Simulation summary

TASK on r2SCAN geometries run on Si (Fd3̄m), (111) ISF, ε∥ = −2% (biaxial, in-plane, tension positive), repeat distance 44 Å (remark: not checked against measurements; a shift away from the gap comes only from the repetition) finished: calculated band gap reduction = 0.010 eV, VBM shift relative to the perfect crystal = 0.062 eV, CBM shift relative to the perfect crystal = 0.052 eV
HSE06 on r2SCAN+rVV10 geometries run on Ti-alloyed polar Pca2₁ ZrO₂ with Ti on 9.38% of cation sites, zero stress, single Zr₂₉Ti₃O₆₄ SQS, lowest-energy unconstrained switching path found, 32 f.u. reversed (remark: not checked against measurements) finished: polarisation switching barrier = 15.4 meV per formula unit
PW6B95-D3(BJ)//ωB97X-D3(BJ) run on gas-phase reaction SiCl(CH3)3 + SiF(OH)(OSiH3)2 → Si(CH3)3(OSiF(OSiH3)2) + HCl, second reactant: a molecular model of a silanol beside a fluoride; surface modeled: silica (remark: not checked against measurements) finished: enthalpy of reaction at 298 K = -20.8 kJ/mol
DFT-LDA run on baddeleyite-type (P21/c) ZrO₂ with 6.25% of O sites left empty and no charge compensation of the vacancies, Zr₃₂O₆₀ cell at its equilibrium lattice parameters (remark: not checked against measurements) finished: shortest pseudocubic lattice parameter = 5.074 Å, pseudocubic lattice parameter bpc, with apc ≤ bpc ≤ cpc = 5.181 Å, longest cell edge in the pseudocubic setting = 5.212 Å
ωB97M-V//r2SCAN+rVV10 run on trisilylamine adsorbed on hydroxylated wurtzite ZnO(10-10), with 3.0 terminal OH, 3.0 bridging OH and 3.0 H2O per nm², molecular adsorption, coverage 0.75 nm⁻² (remark: not checked against measurements; at best metastable, as a reacted form is lower in r2SCAN+rVV10) finished: binding energy to the surface (negative if bound) = -0.65 eV
r2SCAN+rVV10 run on (111) slab in vacuum with 5 cation layers cleaved from bulk cubic ZrO₂ (space group P4̄3m), 2 O per face in a 45 Å² surface unit cell, each replaced with 2 F (remark: not checked against measurements; the film left that phase as it relaxed, and what it became depends on the search; the bare film was held to its symmetry) finished: surface reaction energy for HF on the bare film, per O swapped for 2 F with H₂O eliminated (negative if downhill) = -2.320 eV
transition-state theory on ωB97M-V//r2SCAN+rVV10 run on a-SiO₂ with a surface OH coverage of 4.1 per nm², reaction O-H* + Ru(EtCp)2 → O-Ru(EtCp)* + EtCpH (Ru(EtCp)2 = bis(ethylcyclopentadienyl)ruthenium) at a full inhibitor layer of bis(dimethylamino)dimethylsilane (bound by SiMe2(NMe2)2 + H* → SiC4H12N* + C2H7N; 2.1 per nm²), less one molecule per cell,, 10 Pa gas pressure, 1.45 nm² cell (remark: not checked against measurements; one patch of a glass that a learned potential made; the reference layer relaxed to a lower form; the slab has a lower form; with estimated vibrations) finished: Arrhenius activation energy of the surface reaction starting from the adsorbed state at 250 °C = 2.44 eV, log10 of the rate constant from the adsorbed state in s⁻¹ at 250 °C = -12.4, log10 of the reverse rate constant in s⁻¹ at 250 °C = 6.1, EA (Arrhenius) for volatile product desorption at 250 °C = 1.38 eV, log10[k_des(product) (s⁻¹)] at 250 °C = 4.4, log10 of the reactive uptake coefficient at 250 °C = -22.7
HSE06 on r2SCAN+rVV10 geometries run on Ti-alloyed polar Pca2₁ ZrO₂ with Ti on 6.25% of cation sites, +3% biaxially strained (001) film, disorder represented by a single Zr₃₀Ti₂O₆₄ SQS, concerted polarization flip via Pbcm as the oxygens pass between cations from one side of their plane to the other (remark: not checked against measurements) finished: polarisation switching barrier = 211.5 meV per formula unit
r2SCAN meta-GGA run on amorphous Ga₂O₃ (a-Ga₂O₃), O atom (bonded to 3 Ga; 1.85 Å from the defect) at an O vacancy (charge +2; the missing O was bonded to 3 Ga; nearest metals Ga at 1.8 Å, Ga at 2.2 Å, Ga at 2.4 Å, Ga at 2.4 Å and Ga at 3.2 Å) (remark: such values missed their lab check; a learned potential made the glass; includes a lasting rearrangement of the glass) finished: oxygen-17 quadrupolar coupling C_Q = 6.34 MHz, EFG asymmetry parameter η = 0.35
HSE06 on r2SCAN geometries run on amorphous indium-zinc oxide (1:5 In:Zn), H atom (neighbours Zn at 1.67 Å (which has 4 O), Zn at 1.72 Å (3 O); nearest O at 2.33 and 2.37 Å) at interstitial H (charge 0; as H on metal; nearest metals Zn at 1.7 Å, Zn at 1.7 Å, Zn at 2.5 Å, Zn at 2.9 Å and Zn at 3.0 Å) (remark: a learned potential made the glass; the structure isn't a minimum in HSE06; this form is never the stable one in HSE06) finished: s-orbital spin population in the atom's PAW sphere = 0.181 electrons
ωB97M-V//r2SCAN+rVV10 run on hydrogen-passivated (2×1) reconstruction of the silicon (001) surface, outside the reaction site, reaction SiHCl3(g) → SiHCl2* + Cl* (dissociative adsorption; SiHCl2 goes to the C atom and Cl to the Si atom) at the two atoms of one dimer (bare Si and bare C), 2.36 nm² surface cell (remark: r2SCAN+rVV10 missed its lab check on barriers) finished: ΔE‡ (from the adsorbed state) = 0.22 eV, relative energy of the transition state (zero = separated reactants) = -0.29 eV, activation energy for the back reaction = 2.53 eV, maximum uphill energy along the reaction pathway, from any state to any later one = 0.22 eV
r2SCAN-D4//PBE0-D3(BJ) run on gas-phase reaction TiCp2(NH2)2 → TiCp2(NH2) + NH2 (remark: not checked against measurements) finished: bond-breaking enthalpy at 298 K = 226.9 kJ/mol
optB88-vdW//rev-vdW-DF2 run on NH2 adsorbed on Ru(0001) precovered with 1.3 dmpd per nm², 1.59 nm² cell, dmpd: 2,4-dimethylpentadienyl (remark: the same calculation in rev-vdW-DF2 missed its lab check on clean surfaces) finished: formation energy (reference species: NH₃(g), H₂(g)) = -0.60 eV
HSE06 (partly with r2SCAN force constants) + T-matrix and Boltzmann transport run on cubic BN, interstitial Li atom (Liᵢ), charge state +1, free-carrier scattering neglected, defect concentration 1 × 10²⁰ cm⁻³, T = 300 K, RTA (remark: the same calculation in r2SCAN missed its lab check on dopants that give free carriers; the defect's scattering is probably a little low) finished: 50% accumulation frequency of the lattice thermal conductivity = 8.9 THz, cutoff phonon mean free path for 50% accumulation of κ_lat = 410 nm
r2SCAN+rVV10 run on 5-layer stack of WSe2 in AbA BcB CaC AcA CaC stacking, stacking sequence read from the bottom up, capital letters denote anions finished: interplanar spacing across the van der Waals gap between layers 1 and 2 from the bottom = 3.279 Å, interplanar spacing across the van der Waals gap between layers 2 and 3 from the bottom = 3.272 Å, interplanar spacing across the van der Waals gap between layers 3 and 4 from the bottom = 3.260 Å, interplanar spacing across the van der Waals gap between layers 4 and 5 from the bottom = 3.267 Å
r2SCAN meta-GGA run on amorphous InGaZnO_x (In/Ga/Zn molar ratio 3/1/2), Zn atom (bonded to 5 O at 1.88 to 2.45 Å), defect-free quenched configuration #4 (remark: such values missed their lab check; a learned potential made the glass) finished: ⁶⁷Zn quadrupolar coupling constant C_Q = -22.5 MHz, EFG asymmetry parameter η = 0.35
transition-state theory on r2SCAN+rVV10 with RPBE's prefactor run on single gold adatom at an A-type step, with its square microfacet, on Co(0001) (remark: this method missed its lab check on barriers) finished: interlayer mass-transport rate per path, hopping mechanism, downward, at 25 °C = 5900 s⁻¹, interlayer mass-transport rate per path, hopping mechanism, downward, at 100 °C = 270000 s⁻¹, interlayer mass-transport rate per path, hopping mechanism, downward, at 250 °C = 2.1e+07 s⁻¹, interlayer mass-transport rate per path, hopping mechanism, downward, at 400 °C = 2.3e+08 s⁻¹
ωB97M-V//PBE0-D3(BJ) run on gas-phase reaction V(NtBu)Cl3 → V(NtBu)Cl2 + Cl finished: bond-breaking enthalpy at 298 K = 318.2 kJ/mol, Gibbs energy change on reaction at 298 K and 1 bar = 271 kJ/mol, Gibbs energy change on reaction at 500 K and 1 bar = 239 kJ/mol, Gibbs energy change on reaction at 700 K and 1 bar = 207 kJ/mol
B3LYP-D4/C-PCM run on third intermediate in the aqueous cleavage of the Si-N bond of Si(CH3)(NH2)2-NHSiH3 (a cluster model of SiCN) by HF2⁻, 3 further explicit waters, etchant at 1 mol/L, associative path; at this point: adduct finished: interatomic distance r(Si-N) for the bond to the departing group = 2.176 Å, internuclear separation R(Si–F) of the new bond = 1.720 Å, angle subtended at the central atom by the added group and the leaving group = 177 °
harmonic transition-state theory on r2SCAN+rVV10//rev-vdW-DF2 run on the reaction SiH3N(C(CH3)(NCH3))(CH3)* → Me-amd* + SiH3* on Si-terminated CoSi2(111), Me-amd: N,N'-dimethylacetamidinate (remark: the same calculation in rev-vdW-DF2 missed its lab check on barriers) finished: log10 of the forward rate constant in s⁻¹ at 200 °C = 5.2, log10 of the forward rate constant in s⁻¹ at 300 °C = 6.3, log10 of the forward rate constant in s⁻¹ at 400 °C = 7.2, log10 of the backward rate constant in site⁻¹ s⁻¹ at 300 °C and unit coverages = -5.4, common logarithm of the reaction probability per molecule striking the surface from the gas at 300 °C = -2.5
PBEsol on rescaled r2SCAN cells run on Zr₄₁Si₁₁N₄₈ (amorphous), without spin polarization (remark: not checked against measurements; a learned potential made the glass) finished: mass density, ρ = 5.54 g cm⁻³
rev-vdW-DF2 run on reaction Mo(N(CH3)2)4* → Mo(N(CH3)2)3* + N(CH3)2* on Mo(110) precovered with 3.4 N(CH3)2 per nm², surface cell area 1.75 nm² finished: stretched Mo-N bond length in the TS geometry (bond breaking) = 2.87 Å, ν‡ (magnitude of the imaginary frequency, fixed slab) = 140 cm⁻¹, net atomic Bader charges summed over the adsorbate in the transition state = -1.04 e, zero-point energy contribution to the forward activation barrier = -0.02 eV
GGA-PBEsol run on polar orthorhombic (space group No. 29) Hf₀.₅Zr₀.₅O₂ co-substituted with Y (6.25% of cation sites) and Ti (3.12% of cation sites) plus compensating O-site vacancies (1.56% of O sites), zero external stress, one Zr₁₅Hf₁₄Y₂TiO₆₃ SQS supercell, one domain, index 1 for the long axis and 3 for the polar axis, pointing along P relative to fluorite (remark: not checked against measurements) finished: C44 = 77 GPa, C55 = 75 GPa, C66 = 112 GPa
rev-vdW-DF2//r2SCAN+rVV10 run on a-Ta₂O₅ with a surface OH coverage of 4.7 per nm², reaction O-H* + HfI4 → O-HfI3* + HI, 1.27 nm² supercell (remark: r2SCAN+rVV10 missed its lab check on barriers; one patch of a glass that a learned potential made; the slab has a lower form) finished: ΔETS (vs. separated reactants) = -1.40 eV
LAK run on ZrPdSi (Pnma), r2SCAN structure, axes b < a < c (remark: its Fermi surface is small, so slight doping could change this greatly) finished: vF (Fermi-surface average) = 3.56 ×10⁵ m/s
r2SCAN meta-GGA run on amorphous InGaZnO_x (In/Ga/Zn molar ratio 4/1/1), O atom (bonded to 3 In; 2.94 Å from the defect) at an O vacancy (charge 0; the missing O was bonded to 4 In; nearest metals In at 1.6 Å, In at 2.0 Å, In at 2.2 Å, In at 2.6 Å and Ga at 3.7 Å) (remark: such values missed their lab check; a learned potential made the glass; it may ionize in a larger cell) finished: oxygen-17 quadrupolar coupling C_Q = 5.00 MHz, EFG asymmetry parameter η = 0.55
r2SCAN+rVV10//rev-vdW-DF2 run on the reaction SiH2OC(CH3)(CHC(CH3)(O))* → acac* + SiH2* on Si-terminated IrSi(011) (axes b < a < c), acac: acetylacetonate (remark: not checked against measurements) finished: ΔE_rxn (species adsorbed separately) = 0.47 eV
r2SCAN-D4//ωB97X-D3(BJ) run on gas-phase dissociative ionization e⁻ + Al(SiMe3)Cl → AlCl⁺ + SiMe3 + 2 e⁻ (remark: not checked against measurements) finished: thermochemical threshold Eth(0 K) = 10.20 eV
CCSD(T)//ωB97X-D3(BJ) run on the gas-phase dissociative ionization e⁻ + AlBr2I → AlBr2 + I⁺ + 2 e⁻ (remark: not checked against measurements) finished: thermochemical threshold Eth(0 K) = 13.63 eV
transition-state theory on r2SCAN+rVV10 run on clean (100) surface of TiN, reaction Ru(tmm)(CO)3 → Ru(tmm)(CO)2* + CO* (Ru(tmm)(CO)3 = tricarbonyl(trimethylenemethane)ruthenium) at a full inhibitor layer of pivalic acid (bound by tBuCOOH → C5H9O2* + ½ H2; 3.9 per nm²), 10 Pa gas pressure, 1.78 nm² cell (remark: not checked against measurements; from a constrained structure, not a true saddle; its electronic state is in doubt; the reference layer relaxed to a lower form; with estimated vibrations) finished: Arrhenius activation energy of the surface reaction starting from the adsorbed state at 250 °C = 5.75 eV, log10(ν / s⁻¹) of the reaction out of the adsorbed state at 250 °C = 11.3, log10 of the rate constant from the adsorbed state in s⁻¹ at 250 °C = -44.1
scalar-relativistic CCSD(T) run on isolated Kr⁰–I⁰ atom pair, ΔE = E_pair − ΣE_atom, lowest electronic state identified (remark: not checked against measurements) finished: interatomic potential at 0.9 Å = 375.3 eV, interatomic potential at 1 Å = 248.2 eV, interatomic potential at 1.1 Å = 170.0 eV, interatomic potential at 1.2 Å = 118.3 eV, interatomic potential at 1.3 Å = 82.90 eV, interatomic potential at 1.4 Å = 58.27 eV
rev-vdW-DF2 run on solid Ti(C13H21)Cl3 (C13H21 has SMILES CCCC[c-]1c(C)c(C)c(C)c1C), 8-formula-unit primitive cell of the Pbca molecular solid (remark: this method missed its lab check on differences between like compounds; this functional's sublimation energies depend on the pseudopotentials) finished: static sublimation energy without vibrational contributions = 130.2 kJ/mol, enthalpy of sublimation at 298 K, estimated as the static sublimation energy minus 2RT = 125.3 kJ/mol, E_coh (relative to isolated molecules at the in-crystal geometry) = 133.6 kJ/mol, energy change on relaxing an isolated molecule from its crystal geometry = -3.4 kJ/mol